formula  symmetry  case  method  remark  result
bare m-ZrO2(-111) with adsorbed CHF3  -  adsorbed without dissociation, 0.75/nm²  ωB97M-V//r²SCAN+rVV10  not checked against measurements  adsorption energy (negative if bound) -0.74 eV
surface decomposition of SiH2Cl* to SiH2* + Cl* on the Si termination of TiSi2(111) in the C54 phase  -  -  optB88-vdW//rev-vdW-DF2  not checked against measurements  reaction energy (each species adsorbed separately) 0.05 eV
4H-carborundum  P63mc, No. 186  substitutional magnesium impurity at the silicon site next to a carbon monovacancy, on a hexagonal Si lattice site and a quasi-cubic C lattice site, total spin moment 1 μB in the +1 charge state and 0 μB in the 0 charge state  DD-r²SCAN  such values missed their lab check  emission width at 0 K (electron capture at charge +1) 0.43 eV
TiF2/γ-TiAl(110) (Al-terminated)  -  -  rev-vdW-DF2  this method missed its lab check  formation energy (against Ti(s), HF(g) and H2(g)) -3.95 eV
Ta(NMe2)5 adsorbed on bare α-quartz SiO2(0001), closed by siloxane bridges  -  adsorbed without dissociation, 0.70/nm²  r²SCAN+rVV10  -  deformation energy of the surface 0.00 eV; deformation energy of the adsorbate 0.03 eV; interaction energy of the deformed adsorbate and surface -0.68 eV; nonlocal dispersion term of the adsorption energy -0.56 eV
baddeleyite-type hafnium dioxide  -  substitutional rhenium impurity at the hafnium site, total magnetic moment 2 μB for q = +1 and 3 μB for q = 0  DFT-r2SCAN  a lower electronic state was found; the host also self-traps holes; such energies were too low in their lab check  vertical emission energy if radiative (hole capture at charge 0) 1.04 eV; vertical photoionization energy (hole release from charge +1) 3.89 eV
Cl-covered Si0.5Ge0.5(100)(2×1) (two Cl per dimer, one on each atom)  -  recoil ejection of Cl from the surface, 4.012 eV Cl recoil perpendicular to and away from the surface, outermost site, 1 Cl–Ge surface bond, cell area 1.22 nm², 0 K, one run  r²SCAN molecular dynamics  -  kinetic energy of the Cl along the normal (at 13.2 fs) 3.00 eV; kinetic energy of the Cl along the normal (at 25.19 fs) 2.03 eV; kinetic energy of the Cl along the normal (at 43.29 fs) 1.14 eV; kinetic energy of the Cl along the normal (at 66.33 fs) 0.68 eV; kinetic energy of the Cl along the normal (at 94.15 fs) 0.45 eV
ClF3 on hydroxylated anatase TiO2(001) with 4.7 terminal OH per nm²  -  adsorbed without dissociation, 0.78/nm²  HSE06-D3//r²SCAN+rVV10  not checked against measurements; partly dissociated, with a bond stretched by over 18%; the real surface's reconstruction is left out  adsorption energy (negative if bound) -0.66 eV
the gas-phase dissociation InH3(NMe3) → InH2(NMe3) + H  -  -  ωB97M-V//ωB97X-D3(BJ)  not checked against measurements  bond dissociation energy at 0 K 3.22 eV
the gas-phase dissociation RhHF2 → RhF2 + H  -  -  CCSD(T)//ωB97X-D3(BJ)  not checked against measurements  bond dissociation energy at 0 K 2.11 eV
tetragonal (P4mm) PbTiO3(001) sandwiched between short-circuited Pt(001) electrodes  -  17 cation planes thick, ending in PbO, fcc Pt strained to fit the film, abrupt single-domain model, with La in place of all the outermost cations at its top interface  r²SCAN+rVV10  not checked against measurements; carriers spilled into the film in r2SCAN+rVV10, so barriers and fields reflect a pinned band edge, not the interface; a band edge is near the Fermi level in r2SCAN+rVV10, so carriers may spill into the film  difference between the polarities in the two interfaces' mean electron barrier (polarized up minus down) -1.04 eV
a-InGaZnO (In:Ga:Zn = 5:1:6)  -  Zn atom (bonded to 3 O and 1 H; to 4 O without the defect; 1.65 Å from the defect) at an O vacancy holding one H (charge -1; as H on metal; the missing O was bonded to 2 In and 2 Zn; nearest metals Zn at 2.0 Å, Zn at 2.1 Å, In at 2.1 Å, In at 2.3 Å and In at 3.7 Å)  HSE06 on r²SCAN geometries  such values missed their lab check; a learned potential made the glass; metals trap two of the electrons, and in HSE06 such forms are almost never as stable as charge +1; includes a lasting rearrangement of the glass  quadrupole coupling C_Q of ⁶⁷Zn 25.7 MHz
Mo Σ5 (001) twist GB (bcc) with Ge  -  areal solute density 1/0.99 nm⁻²  DFT-r2SCAN  not checked against measurements  free-surface segregation energy from a substitutional site in bulk Mo (negative if bound) (solute at its most stable site on either fracture surface) -2.48 eV
short-circuited TiN(111)/Hf0.5Zr0.5O2(001)/TiN(111) capacitor with a polar Pca2_1 film and Ti-terminated electrodes  -  8 cation layers thick, ordered alloy, rock-salt TiN strained to match the film, abrupt interfaces, single domain, polarization referenced to cubic fluorite, 1/2 extra O per outermost cation at the top interface, polarization pointing toward that interface  LDA on r²SCAN+rVV10 geometries  not checked against measurements  out-of-plane electric field in the film (negative if it opposes the polarization) -1.9 MV/cm
Ta(NtBu)(NEt2)3 adsorbed on bare MgO(100)  -  adsorbed without dissociation, 0.57/nm²  RPBE-D3//r²SCAN+rVV10  not checked against measurements  adsorption energy (negative if bound) -1.59 eV
initially clean Cu(100) after adsorption of 11.8 N atoms per nm²  -  removal of one surface atom as Cu(g), 1.01 nm² slab cell  RPBE//r²SCAN+rVV10  not checked against measurements; an upper bound; the slab may be too thin  removal energy (at the easiest site found, with any ligands taken from the surface) 2.96 eV
excess Mo atom in non-crystalline HfSiO4  -  in charge state +4, EF = (E_VBM + E_CBM)/2, averaged over the most favourable site per cell  r²SCAN+rVV10 on r²SCAN geometries  not checked against measurements; a learned potential made the glass  solution energy (against bulk Mo) 3.41 eV; solution energy (against a free Mo atom) -2.58 eV
amorphous In-Ga oxide (In:Ga = 3:1)  -  O atom (bonded to 4 In; 3.52 Å from the defect) at an O vacancy (charge +2; the missing O was bonded to 1 In and 2 Ga; nearest metals Ga at 2.1 Å, In at 2.3 Å, Ga at 2.8 Å, In at 3.4 Å and Ga at 3.4 Å)  DFT-r2SCAN  not checked against measurements; a learned potential made the glass; includes a lasting rearrangement of the glass; without the cell's charged background, about 0.2 eV higher per unit of positive charge; with the core hole its sign may differ  initial-state O 1s binding-energy shift (relative to its element's mean in the defect-free film) 0.30 eV; initial-state O 1s binding-energy shift (relative to the same atom without the defect) 0.39 eV
clean α-Al2O3(0001)  -  C atom (bonded to 3 H and Si; C-Si 1.85 Å; one of 2 alike) of intact adsorbed SiMe3(OMe), adsorbate coverage of 0.73 per nm²  HSE06 ΔSCF on r²SCAN+rVV10 geometries  its lab check passed, but had no case like this; at best metastable, as a reacted form is lower  core-level C 1s binding energy (from the vacuum level of the adsorbate-free surface, calibrated to one measured line) 289.54 eV
1,2,4-triazole adsorbed on Si(100)-(2×1), with one OH and one H on each dimer, and every OH on the same side of the row  -  adsorbed without dissociation, 0.85/nm²  r²SCAN+rVV10  -  net Bader charge on the adsorbate 0.03 e; vacuum level shift on adsorption 0.23 eV
gaseous Ru(N2)  -  name: (dinitrogen)ruthenium  ωB97X-D3(BJ)  -  zero-point energy 0.210 eV
an O vacancy in amorphous In2O3  -  180-atom sample no. 5, Fermi level at the conduction band minimum, against ½O2  DD-PBE0  a learned potential made the glass; not checked against measurements  lowest formation energy plus long-range migration barrier (charge +2) 2.47 eV
*AlH2 → *AlH + *H over Pt(111)  -  -  rev-vdW-DF2  this method puts whole depositions too far uphill; a bond is so stretched that an adsorbate may be little more than its pieces  reaction energy (each species adsorbed separately) -0.49 eV
otherwise Cl-covered Ge(001)-2×1  -  reaction Si2H6(g) → Si2H5* + H* (dissociative adsorption) at the two atoms of one dimer (bare Ge and bare Ge), 2.56 nm² cell  transition-state theory on HSE06-D3(BJ)//r²SCAN+rVV10 with a ωB97M-V cluster correction  r2SCAN+rVV10 missed its lab check on barriers  log10 of the rate of crossing the barrier in s⁻¹ (from the gas at 1 Torr, per free site, 300 °C) 1.7; log10 of the rate of crossing the barrier in s⁻¹ (from the gas at 1 Torr, per free site, 400 °C) 1.7; log10 of the rate of crossing the barrier in s⁻¹ (from the gas at 1 Torr, per free site, 500 °C) 1.7; log10 of the rate constant of crossing the barrier in s⁻¹ (from the adsorbed state, 300 °C) 4.6; log10 of the rate constant of crossing the barrier in s⁻¹ (from the adsorbed state, 400 °C) 5.9; log10 of the rate constant of crossing the barrier in s⁻¹ (from the adsorbed state, 500 °C) 6.8